We ran HSE06+BSE on MgAl2O4 spinel (Fd-3m) (+1.5% uniaxial strain along [111]) and found that its reflectance at 589 nm is 7.859 % and its index of refraction at 589 nm is 1.779. Experimentally, unstrained MgAl2O4 (Fd-3m) has a refractive index of 1.72 (mean index).

When In2GaAs3 (C2/m) (lattice parameters set to In2GaSb3 values) is calculated with DFT-PBEsol, the reflectance at 589 nm is 61.37 %, the index of refraction at 589 nm is 3.670, the imaginary refractive index (589 nm) is 4.023, the index of refraction at 193 nm is 0.768 and the imaginary refractive index (193 nm) is 2.058.